DFT results

PET-MAD-S 1.6 (machine-learned potential) run on ordered Hg0.2Zn0.8S0.2Te0.8 (R3m), +1% uniaxial strain along [1-100] finished: frequency of the lowest Γ-point optical mode (negative values denote imaginary frequencies) = 21.84 cm-1
EAM (force field) run on TaNi2Cu (I-4m2) finished: frequency of the lowest Γ-point optical mode (negative values denote imaginary frequencies) = 155.3 cm-1